DFT results

TiIrSn (F-43m), (110) surface, slab: large by RPBE => adsorption energy of CO by RPBE -1.773 eV